DFT results

- ordered Ta₀.₂₅Nb₀.₇₅Co₂Al (Pm3̄m, #221): r2SCAN magnetic moment 0.50 μ_B/atom
- C₄H₆N₂S₂Pb (Pmmn, #59): r2SCAN+rVV10+SOC (remark: doubtful) effective mass of electrons 0.67 m₀
- orthorhombic zinc silicon nitride: DD-RSH-CAM photon energy at which the absorption coefficient reaches 10 μm⁻¹ 6.763 eV, reflectivity R(λ = 589 nm) 11.86 %, 589 nm refractive index 2.051, extinction coefficient at 589 nm 0.000, 193 nm refractive index 2.503, extinction coefficient at 193 nm 0.122 [measured: ZnSiN2 (Pna21): refractive index 2.205 (film, at 676.4 nm, along c, TE max guided mode, assumed to be n_z)]
- C13H12Cl2N2OZn (P-1): HSE06+D3 distance from O to its farthest first-shell neighbor 1.427 Å
- Ge1 Si1 Y1 (P6̄m2, #187), P-6m2 order with 100% unlike pairs: PET-OMat-S (machine-learned potential) formation energy -0.48 eV per atom
- Y5ScIr3Pd3 (Imm2): r2SCAN+SOC DOS near EF (about ±0.4 eV) 0.475 states/eV per atom
- Al3 Cd1 In4 La4 Mg4 (P4̄3m, #215): PET-OMat-S (machine-learned potential) V/N 25.6 Å³/atom
- C₁₄H₄S₁₂ (P1̄, #2), -3% biaxial strain in the (001) plane, other dimensions held: r2SCAN+D3(BJ) effective mass of electrons 2.17 m₀
- Ge2 Nb2 Si4 W1 (C2/m, #12), +2% uniaxial strain along [001]: r2SCAN lattice constant a 12.89 Å, b 3.276 Å, c 8.311 Å, density 7.754 g cm⁻³, average nearest-neighbor distance 2.659 Å, minimum distance from W to its nearest neighbors 2.660 Å
- Co7 W1 (Fm3̄m, #225), +1% biaxial strain in the (001) plane: EAM (force field) E_strained − E_unstrained 0.352 meV/atom, mean in-plane stress (negative in compression) 0.415 GPa
- C1 Mn2 Si2 Ta2 (I4/mmm, #139): HSEsol (remark: doubtful) Hill-averaged shear modulus GH 135.8 GPa, E_VRH 339.9 GPa, elastic tensor component C11 480.3 GPa, elastic tensor component C12 132.7 GPa, elastic tensor component C13 79.48 GPa, elastic tensor component C33 510.5 GPa
- Co1 Si2 Ti5 (P4̄m2, #115): MS0 V/N 14.4 Å³/atom